Simulation summary

Within GGA-PBE, a neutral Ge interstitial in PbGe7 in P3m1 (32-atom cell) is found to have an average DOS within approximately ±0.4 eV of the Fermi level of 0.217 states/eV per atom.
Pb substituting for Ga in ScGa2AlN4 in P-42m (1 in 8) was studied in GGA-PBEsol, where its net magnetic moment of the simulation cell (spin only) equals 0.925 μB and its maximum local spin moment equals 0.130 μB.
a (11-20)-oriented Cd1 Pb1 S1 Se1 surface in R3m, #160 (8.2 Å slab) was studied in HSE03, where its E_vac − E_VBM equals 5.20 eV.
N2 O3 Rb2 S1 Se2 in Pm, #6 was studied in GGA-PBEsol, where its volume equals 23.8 Å³/atom.
WC-type molybdenum phosphide was studied in optB88-vdW, where its average DOS within approximately ±0.2 eV of the Fermi level equals 0.366 states/eV per atom and its average v_F equals 6.475 10⁵ m/s.
Al5 As2 In3 P3 Sb3 in Pm, #6 was studied in vdW-DF-C09 (remark: doubtful: it includes the strain energy of another functional's geometry), where its mixing energy relative to In8P3As2Sb3 and Al8P3As2Sb3 in the Pm structure equals 14.36 meV atom⁻¹.
Within WC, Bi1 Pb1 in Fm-3m, #225 (remark: doubtful) is found to have an average DOS within approximately ±0.2 eV of the Fermi level of 0.706 states/eV per atom.
Within PBE0@PBE, a 2D slab of alpha-zirconium nitride iodide (N = 2 layers) is found to have an EA of 3.60 eV.
C6 Hf1 Mo2 Ta2 W1 in Pm, #6 was studied in DFT-LDA (remark: doubtful: it includes the strain energy of another functional's geometry), where its formation energy from the elements equals -0.36 eV per atom.
Within RPBE, a (010)-oriented As1 Ga4 P1 Sb2 surface in Cm, #8 (6.2 Å slab) is found to have an EA of 4.51 eV.
Within rSCAN, a 2D slab of Au1 S1 Sc1 Se1 in P3m1, #156 (1-layer) (remark: doubtful: it includes the strain energy of another functional's geometry) is found to have a formation energy from the elements of -1.04 eV per atom.
Zr substituting for Y in Y2Si2O7 in P21/m (1 in 8) was studied in r2SCAN+D3(BJ), where its net magnetic moment of the simulation cell (spin only) equals 1 μB and its maximum local spin moment equals 0.430 μB.